ordered BePbAs$_{0.5}$P$_{1.5}$ (C2)
functional: the Bethe-Salpeter equation for an X-ray absorption spectrum (on r2SCAN's bands)
BSE-calculated cross-section σ at the first peak of the beryllium K-edge NEXAFS spectrum: 1.80 Mb